DFT results

Formula & Space group & System & Theory & Remark & Result \\
\hline
Ni-Au-Bi compound Ni3AuBi8 & R-3 & (0001) surface plane, 11.2 Å film & hybrid DFT (HSE06) & doubtful: the cells may differ in a second way, such as a distortion that only some of them made, so their differences needn't come from the stated change & average DOS within approximately ±0.2 eV of the Fermi level 0.475 states/eV per atom \\
Zr3Fe2Au & - & (101) film, about 9 Å thick (on the ordered crystal's own axes), with Ru for the outermost Fe & DFT (PBEsol) & - & average DOS within approximately ±0.2 eV of the Fermi level 0.901 states/eV per atom; spin polarisation near the Fermi level 14.62 %; maximum local spin moment 0.378 μ_B \\